First-principles data

Within r²SCAN with semicore states, an In atom (bonded to 5 O at 2.10 to 2.16 Å) in amorphous indium zinc oxide with an atomic In:Zn ratio of 2:1 (defect-free, quenched sample 7) (remark: such values missed their lab check, which had only other elements; a learned potential made the glass) is found to have a nuclear quadrupole interaction constant C_Q(¹¹⁵In) of -142 MHz.
An In atom (bonded to 5 O; 3.82 Å from the defect) at an O vacancy holding one H (charge +1; as H on metal; the missing O was bonded to 4 In; nearest metals In at 2.1 Å, In at 2.2 Å, In at 2.3 Å, In at 2.8 Å and In at 3.8 Å) in amorphous indium gallium zinc oxide with an atomic ratio of In:Ga:Zn = 4:1:1 was studied in HSE06 on r²SCAN geometries (remark: such values missed their lab check, which had only other elements; a learned potential made the glass), where its nuclear quadrupole interaction constant C_Q(¹¹⁵In) equals 283 MHz.
Within r²SCAN with semicore states, an In atom (bonded to 5 O at 2.04 to 2.21 Å) in amorphous indium gallium zinc oxide with an atomic ratio of In:Ga:Zn = 3:1:1 (defect-free, quenched sample 6) (remark: such values missed their lab check, which had only other elements; a learned potential made the glass) is found to have a nuclear quadrupole interaction constant C_Q(¹¹⁵In) of 164 MHz.
Within r²SCAN, an In atom (with a share of the trapped electrons; neighbours O at 2.12, 2.13 and 2.14 Å; nearest metal In at 2.88 Å; 1.76 Å from the defect) at an O vacancy (charge 0; the missing O was bonded to 3 In; nearest metals In at 1.8 Å, In at 2.0 Å, In at 2.6 Å, In at 3.5 Å and In at 3.8 Å) in amorphous In$_{2}$O$_{3}$ (remark: such values missed their lab check, which had only other elements; a learned potential made the glass; the structure isn't a minimum in HSE06) is found to have a nuclear quadrupole interaction constant C_Q(¹¹⁵In) of -207 MHz and a η$_{Q}$ of 0.41.
Within r²SCAN with semicore states, an In atom (bonded to 5 O at 2.07 to 2.16 Å) in amorphous indium gallium oxide with an atomic In:Ga ratio of 1:5 (defect-free, quenched sample 6) (remark: such values missed their lab check, which had only other elements; a learned potential made the glass) is found to have a nuclear quadrupole interaction constant C_Q(¹¹⁵In) of 361 MHz.
Within r²SCAN with semicore states, an In atom (bonded to 5 O at 2.10 to 2.19 Å) in amorphous indium gallium oxide with an atomic In:Ga ratio of 3:1 (defect-free, quenched sample 6) (remark: such values missed their lab check, which had only other elements; a learned potential made the glass) is found to have a nuclear quadrupole interaction constant C_Q(¹¹⁵In) of 298 MHz.
An In atom (bonded to 5 O; 2.80 Å from the defect) at interstitial H (charge -1; as a hydroxyl; nearest metals In at 2.6 Å, In at 2.8 Å, In at 2.8 Å, In at 2.8 Å and In at 2.8 Å) in amorphous In-Zn oxide (In:Zn = 5:1) was studied in LAK on r²SCAN geometries (remark: such values missed their lab check, which had only other elements; a learned potential made the glass; it may ionize in a larger cell; metals trap two of the electrons, and in HSE06 such forms are almost never as stable as charge +1; includes a lasting rearrangement of the glass), where its nuclear quadrupole interaction constant C_Q(¹¹⁵In) equals -246 MHz.
An In atom (bonded to 5 O; to 6 O without the defect; 2.54 Å from the defect) at an O vacancy (charge +2; the missing O was bonded to 1 In, 2 Ga and 1 Zn; nearest metals Zn at 2.2 Å, Ga at 2.3 Å, Ga at 2.3 Å, In at 2.5 Å and Ga at 3.3 Å) in amorphous indium gallium zinc oxide with an atomic ratio of In:Ga:Zn = 2:3:1 was studied in HSE06 on r²SCAN geometries (remark: such values missed their lab check, which had only other elements; a learned potential made the glass; includes a lasting rearrangement of the glass), where its nuclear quadrupole interaction constant C_Q(¹¹⁵In) equals 274 MHz.